Simulation summary

monoclinic HfO2 [P21/c], C on O's site next to Zr on Hf's site by r²SCAN (remark: C_O–Zr_Hf(+6) has rearranged away from the named sites; C_O–Zr_Hf(+6) may not be converged) => metastable transition level above valence band (+6/+5) 1.89 eV